Relaxed structures from a DFT study of Ag substituting for Si at the (112)[1-10] symmetric tilt grain boundary in C11b MoSi2

They can include metastable forms and reference structures, such as a clean host or a free molecule. Learned potentials proposed many of the starting structures, and made any amorphous part.

A slab (1 Ag, 56 Mo and 111 Si atoms), relaxed in r2SCAN with the first 20 atoms held:
168
Lattice="9.056 0 0 4.528 9.0347 0 0 0 40.27" pbc="T T F"
Si 5.659 2.78 17.809
Si 10.187 2.78 17.809
Si 5.659 7.297 17.809
Si 10.187 7.297 17.809
Si 3.395 4.061 18.023
Si 7.923 4.061 18.023
Si 7.923 8.578 18.023
Si 12.451 8.578 18.023
Mo 1.131 0.563 19.155
Mo 5.659 0.563 19.155
Mo 5.659 5.081 19.155
Mo 10.187 5.081 19.155
Si 3.395 4.065 20.284
Si 7.923 4.065 20.284
Si 7.923 8.582 20.284
Si 12.451 8.582 20.284
Si 5.659 2.782 20.499
Si 10.187 2.782 20.499
Si 5.659 7.3 20.499
Si 10.187 7.3 20.499
Ag 1.474 0.565 5.604
Si 3.408 6.738 6.436
Si 7.902 6.773 6.408
Si 3.414 2.163 6.476
Si 7.927 2.161 6.484
Mo 5.665 2.802 7.278
Mo 10.186 2.8 7.309
Mo 5.656 7.335 7.303
Mo 10.184 7.343 7.281
Si 3.39 3.997 7.929
Si 7.938 3.996 7.934
Si 12.445 8.514 7.944
Si 7.93 8.512 7.96
Si 5.66 0.597 8.43
Si 5.661 5.113 8.411
Si 10.187 5.129 8.418
Si 1.127 0.587 8.471
Mo 3.393 1.732 9.181
Mo 7.925 1.731 9.183
Mo 3.388 6.248 9.186
Mo 7.929 6.25 9.187
Si 5.66 2.848 9.796
Si 10.187 2.848 9.817
Si 5.658 7.356 9.805
Si 10.187 7.366 9.8
Si 3.398 3.997 10.47
Si 7.92 3.997 10.471
Si 7.923 8.508 10.482
Si 12.45 8.509 10.475
Mo 1.131 0.6 11.139
Mo 5.658 0.604 11.13
Mo 5.659 5.114 11.132
Mo 10.187 5.117 11.13
Si 3.394 1.726 11.763
Si 7.924 1.726 11.763
Si 3.396 6.242 11.757
Si 7.922 6.241 11.757
Si 5.659 2.869 12.446
Si 5.658 7.383 12.45
Si 10.187 7.386 12.447
Si 10.187 2.869 12.45
Mo 3.394 3.997 13.072
Mo 7.924 3.997 13.073
Mo 7.923 8.514 13.074
Mo 12.451 8.514 13.073
Si 1.131 0.597 13.733
Si 5.659 0.598 13.729
Si 5.659 5.114 13.729
Si 10.187 5.115 13.729
Si 3.395 1.743 14.412
Si 7.922 1.743 14.412
Si 3.395 6.26 14.411
Si 7.923 6.26 14.411
Mo 5.659 2.867 15.063
Mo 10.187 2.867 15.065
Mo 5.659 7.383 15.064
Mo 10.187 7.384 15.063
Si 3.395 4.002 15.598
Si 7.923 4.002 15.598
Si 7.923 8.518 15.599
Si 12.45 8.518 15.598
Si 1.131 0.604 16.403
Si 5.659 0.604 16.402
Si 5.659 5.122 16.402
Si 10.187 5.122 16.402
Mo 3.395 1.739 16.954
Mo 7.923 1.739 16.954
Mo 3.395 6.256 16.955
Mo 7.923 6.256 16.955
Mo 3.395 1.741 21.354
Mo 7.923 1.741 21.354
Mo 3.395 6.259 21.354
Mo 7.923 6.259 21.354
Si 1.131 0.606 21.904
Si 5.659 0.606 21.904
Si 5.659 5.124 21.904
Si 10.187 5.124 21.903
Si 3.395 4.004 22.709
Si 7.923 4.004 22.709
Si 7.923 8.521 22.71
Si 12.451 8.521 22.71
Mo 5.659 2.868 23.244
Mo 10.187 2.868 23.243
Mo 5.659 7.386 23.244
Mo 10.187 7.385 23.244
Si 3.395 1.747 23.897
Si 7.923 1.747 23.897
Si 3.395 6.265 23.897
Si 7.922 6.265 23.897
Si 1.131 0.6 24.575
Si 5.659 0.599 24.573
Si 5.659 5.118 24.573
Si 10.187 5.118 24.574
Mo 3.395 4 25.236
Mo 7.922 4 25.236
Mo 7.923 8.517 25.237
Mo 12.45 8.517 25.237
Si 5.659 2.878 25.861
Si 10.186 2.877 25.859
Si 5.658 7.394 25.864
Si 10.187 7.394 25.86
Si 3.395 1.73 26.545
Si 7.922 1.73 26.545
Si 3.395 6.247 26.547
Si 7.921 6.247 26.547
Mo 1.131 0.609 27.172
Mo 5.659 0.607 27.174
Mo 5.659 5.127 27.172
Mo 10.187 5.128 27.173
Si 3.395 4.003 27.84
Si 7.922 4.003 27.84
Si 7.92 8.518 27.839
Si 12.453 8.518 27.839
Si 5.659 2.855 28.502
Si 10.186 2.852 28.492
Si 5.658 7.375 28.518
Si 10.186 7.369 28.502
Mo 3.399 1.732 29.132
Mo 7.918 1.732 29.132
Mo 3.392 6.248 29.14
Mo 7.925 6.248 29.139
Si 1.131 0.617 29.818
Si 5.659 0.604 29.789
Si 5.659 5.122 29.788
Si 10.187 5.126 29.8
Si 3.395 3.982 30.468
Si 7.923 3.982 30.468
Si 7.92 8.498 30.465
Si 12.453 8.498 30.465
Mo 5.659 2.865 31.077
Mo 10.187 2.864 31.052
Mo 5.659 7.389 31.051
Mo 10.187 7.374 31.077
Si 3.363 1.723 31.835
Si 7.954 1.723 31.835
Si 3.406 6.257 31.848
Si 7.912 6.257 31.847
Si 5.659 0.593 32.315
Si 5.658 5.135 32.336
Si 1.131 0.547 32.411
Si 10.187 5.108 32.367
Mo 3.386 3.928 32.973
Mo 7.931 3.929 32.973
Mo 7.941 8.493 32.959
Mo 12.432 8.493 32.959
Si 10.186 3.083 33.668
Si 10.186 7.753 33.742
Si 5.658 3.28 33.766

A slab (56 Mo and 112 Si atoms), relaxed in r2SCAN with the first 20 atoms held:
168
Lattice="9.056 0 0 4.528 9.0347 0 0 0 40.27" pbc="T T F"
Si 5.659 2.78 17.809
Si 10.187 2.78 17.809
Si 5.659 7.297 17.809
Si 10.187 7.297 17.809
Si 3.395 4.061 18.023
Si 7.923 4.061 18.023
Si 7.923 8.578 18.023
Si 12.451 8.578 18.023
Mo 1.131 0.563 19.155
Mo 5.659 0.563 19.155
Mo 5.659 5.081 19.155
Mo 10.187 5.081 19.155
Si 3.395 4.065 20.284
Si 7.923 4.065 20.284
Si 7.923 8.582 20.284
Si 12.451 8.582 20.284
Si 5.659 2.782 20.499
Si 10.187 2.782 20.499
Si 5.659 7.3 20.499
Si 10.187 7.3 20.499
Si 1.594 0.527 6.188
Si 3.502 1.876 6.547
Si 7.921 2.062 6.543
Si 3.4 6.615 6.519
Si 7.923 6.526 6.554
Mo 5.673 2.825 7.298
Mo 10.196 2.801 7.325
Mo 10.188 7.323 7.285
Mo 5.653 7.38 7.256
Si 7.964 8.55 7.825
Si 3.39 3.954 7.875
Si 7.956 4.001 7.895
Si 12.426 8.519 7.902
Si 5.67 0.607 8.436
Si 5.648 5.103 8.427
Si 10.217 5.128 8.418
Si 1.089 0.589 8.571
Mo 3.385 1.733 9.187
Mo 7.932 1.729 9.184
Mo 3.409 6.255 9.182
Mo 7.912 6.253 9.177
Si 5.661 2.854 9.8
Si 10.19 2.864 9.825
Si 5.664 7.357 9.802
Si 10.183 7.361 9.803
Si 3.4 4.008 10.455
Si 7.92 4.009 10.461
Si 7.923 8.512 10.451
Si 12.444 8.504 10.47
Mo 1.133 0.603 11.144
Mo 5.659 0.604 11.123
Mo 5.66 5.113 11.137
Mo 10.19 5.123 11.127
Si 3.398 1.725 11.769
Si 7.923 1.727 11.766
Si 3.399 6.24 11.759
Si 7.922 6.238 11.764
Si 5.66 2.872 12.446
Si 5.66 7.386 12.448
Si 10.187 7.388 12.447
Si 10.188 2.872 12.456
Mo 3.393 3.997 13.072
Mo 7.927 3.996 13.073
Mo 7.924 8.514 13.07
Mo 12.451 8.515 13.072
Si 1.131 0.596 13.741
Si 5.659 0.597 13.729
Si 5.66 5.115 13.727
Si 10.188 5.116 13.728
Si 3.396 1.745 14.412
Si 7.923 1.744 14.412
Si 3.396 6.261 14.412
Si 7.923 6.261 14.412
Mo 5.659 2.866 15.063
Mo 10.187 2.866 15.068
Mo 5.659 7.383 15.064
Mo 10.187 7.384 15.062
Si 3.395 4.001 15.597
Si 7.923 4.001 15.598
Si 7.923 8.519 15.597
Si 12.451 8.518 15.598
Si 1.131 0.605 16.405
Si 5.659 0.605 16.402
Si 5.659 5.121 16.403
Si 10.187 5.122 16.403
Mo 3.396 1.738 16.955
Mo 7.923 1.738 16.955
Mo 3.395 6.256 16.954
Mo 7.923 6.256 16.954
Mo 3.395 1.741 21.354
Mo 7.923 1.741 21.354
Mo 3.395 6.259 21.354
Mo 7.923 6.259 21.354
Si 1.131 0.606 21.904
Si 5.659 0.606 21.904
Si 5.659 5.124 21.904
Si 10.187 5.124 21.904
Si 3.395 4.003 22.709
Si 7.923 4.003 22.709
Si 7.923 8.52 22.71
Si 12.451 8.52 22.71
Mo 5.658 2.868 23.244
Mo 10.186 2.868 23.244
Mo 5.658 7.385 23.244
Mo 10.186 7.385 23.244
Si 3.394 1.747 23.897
Si 7.922 1.747 23.897
Si 3.395 6.264 23.897
Si 7.922 6.264 23.897
Si 1.13 0.599 24.575
Si 5.658 0.599 24.573
Si 5.658 5.117 24.573
Si 10.186 5.117 24.574
Mo 3.394 4 25.236
Mo 7.922 4 25.236
Mo 7.922 8.517 25.238
Mo 12.45 8.517 25.238
Si 5.658 2.877 25.861
Si 10.186 2.876 25.86
Si 5.658 7.394 25.864
Si 10.186 7.393 25.861
Si 3.394 1.729 26.546
Si 7.922 1.729 26.545
Si 3.395 6.246 26.548
Si 7.921 6.246 26.547
Mo 1.13 0.609 27.173
Mo 5.658 0.607 27.174
Mo 5.658 5.126 27.173
Mo 10.186 5.127 27.173
Si 3.395 4.003 27.84
Si 7.922 4.003 27.84
Si 7.92 8.518 27.839
Si 12.452 8.518 27.839
Si 5.658 2.854 28.502
Si 10.186 2.852 28.492
Si 5.658 7.375 28.518
Si 10.186 7.368 28.503
Mo 3.398 1.732 29.132
Mo 7.918 1.732 29.132
Mo 3.392 6.247 29.14
Mo 7.925 6.248 29.14
Si 1.13 0.617 29.819
Si 5.658 0.603 29.789
Si 5.658 5.121 29.788
Si 10.187 5.126 29.8
Si 3.394 3.981 30.469
Si 7.923 3.981 30.468
Si 7.92 8.497 30.465
Si 12.453 8.498 30.465
Mo 5.658 2.864 31.077
Mo 10.186 2.864 31.052
Mo 5.658 7.389 31.051
Mo 10.186 7.373 31.077
Si 3.363 1.722 31.836
Si 7.953 1.723 31.835
Si 3.406 6.257 31.848
Si 7.911 6.256 31.847
Si 5.658 0.593 32.315
Si 5.658 5.135 32.336
Si 1.13 0.547 32.412
Si 10.186 5.108 32.367
Mo 3.386 3.928 32.974
Mo 7.93 3.928 32.973
Mo 7.941 8.492 32.959
Mo 12.431 8.492 32.959
Si 10.185 3.083 33.668
Si 10.186 7.753 33.743
Si 5.658 3.279 33.767
